K2SiCl6 (Fm-3m, #225) / WC / computed band gap: 2.81 eV
Ni3C (R-3c), +2% biaxial strain in the (10-10) plane / HSE06 / computed band gap: 0.00 eV
Ca2Rh2Hg (Immm), on the lattice of Ca2Rh2Zn / r2SCAN / mean NN distance: 2.690 Å / average distance from the Hg site to its 4 nearest neighbors: 2.601 Å
MgGeSe3 (R-3) / rMS-RPBEl / volume: 23.1 Å^3/atom